DFT results

Q: What does DFT (r2SCAN) give for NaCa2EuF8 (No. 139)?
A: The in-plane electron effective mass m*_ab is 33 m₀.

Task: estimate the DFT (r2SCAN) result for Ag2S2O7 (silver pyrosulfate) (No. 2).
Answer: effective electron mass along a direction 27° from [010] 0.50 m₀, effective mass of electrons at an angle of 23° to the crystallographic a axis 0.51 m₀ and electron effective mass along a direction 22° from the reciprocal axis c* 0.53 m₀